Computed values

W2Si3C5 in Imm2, +3% uniaxial strain parallel to [010] by HSE06 -> calculated band gap 0.00 eV
La2Sc4As2S in Cm, -1.6% biaxial strain in the (001) plane by r2SCAN -> calculated band gap 0.00 eV
As2Ga2S3Te3 in R3m by LDA -> calculated band gap 0.00 eV
NiPtBi3 in P21/m, -0.75% uniaxial strain along [001] by LDA -> calculated band gap 0.00 eV
RuN4 in P-1 by LDA -> calculated band gap 0.00 eV
RbYbSe2 in R-3m, (0001) plane strained biaxially by -0.5% by CAM-B3LYP (remark: 4f levels left out) -> calculated band gap 5.62 eV
Co2NiIr2Al5 in P1, ordered variant in P1 by PBEsol -> calculated band gap 0.00 eV
Cd5OTe4 in I-4m2, at a pressure of 1 GPa by AK13 -> calculated band gap 1.51 eV